Simulation summary

PBE, for the best-conducting or the mean polarisation predicts that cubic YSn3Sb4 [Pm-3m, No. 221] (wavelength: 532, thickness: 10) has an E_pl of the lowest plasmon mode (best-conducting or average polarization) of 14.16 eV.
r2SCAN+rVV10 gives BaPbHf2S6 [Pmn21] (remark: without LO-TO splitting) a highest Γ-point phonon frequency of 429 cm-1.
r²SCAN gives orthorhombic Li4IrGe [Immm, No. 71] a net magnetization of 0.00 μB per atom.
r²SCAN gives rhombohedral CaGaSnN3 [R3m, No. 160] an average electron effective mass of 0.20 m_e.
isotropic Eliashberg theory in PBEsol gives orthorhombic Sr2Rh2Ir3B4 [F222, No. 22] an isotropic Eliashberg T_c of 6.3 K.
r2SCAN with independent particles and HSE06's gap, at long wavelengths predicts that rhombohedral AsPSe3 [R3, No. 146] (gap: HSE06, wavelength: 589, thickness: 50) has a long-wavelength refractive index (IPA) of 3.80 and an independent-particle birefringence Δn in the long-wavelength limit of 0.402.
HSE predicts that tetragonal InAlSe2 [I4/mcm, No. 140] has an E_form of -0.77 eV per atom.
r2SCAN+rVV10 predicts that rhombohedral Pb3In2Se3Cl2 [R3m, No. 160] has an E_form of -0.76 eV per atom.
GGA-PBEsol predicts that LiRhPtAl [F-43m] has a mass density of 10.83 g cm⁻³ and an electronic density of states at the Fermi level N(E_F) of 0.27 per eV per atom.
HSE predicts that rhombohedral Cs2HgS [R3m, No. 160] has a calculated bandgap of 2.33 eV.
vdW-DF3-opt2 gives cubic Li2S a calculated bandgap of 3.33 eV.
r2SCAN, from the optical spectrum predicts that rhombohedral TaVC2 [R-3m, No. 166] has an intraband plasma energy ħω_p of 4.54 eV.
r2SCAN+rVV10 gives tetragonal ScNbCo2Bi2 [I-42d, No. 122] an electron DOS mass of 3.19 m_e, an electron effective mass in the lightest direction of 1.04 m_e, an electron effective mass in the heaviest direction of 4.86 m_e, an interband spacing to the next-higher band at the electron band edge of 0.23 eV, a valence-band DOS effective mass of 4.67 m_e and a m_h* along the lightest direction of 1.51 m_e.
r2SCAN+rVV10 gives monoclinic K3AcI6 [C2, No. 5] a net magnetization of 0.00 μB per atom.
r²SCAN gives tetragonal Ta4NiBe [P4/mcc, No. 124] a majority-minus-minority spin polarisation of the current of 0.0 %, a lowest plasma frequency ω_p along any direction of 3.06 eV, a maximum plasma frequency over all directions of 3.15 eV, a ρλ of 15.3 10⁻¹⁶ Ω m², a ρ_0λ along the optimal transport axis of 13.8 10⁻¹⁶ Ω m² and a resistivity × electron MFP, worst axis of 16.2 10⁻¹⁶ Ω m².
at 0 K, r2SCAN predicts that monoclinic Rb2ZnTiSe4 [C2, No. 5] has a maximum clamped Pockels coefficient r^S of 2.81 pm/V, a largest product of refractive index cubed and clamped Pockels coefficient of 23.7 pm/V and a maximum clamped n³r/ε (ε along the applied field) of 2.95 pm/V.